Simulation summary

r2SCAN run on Rh2Sb [Fm-3m] finished: mean Rh Bader volume = 18.6 Å^3, mean Sb Bader volume = 16.6 Å^3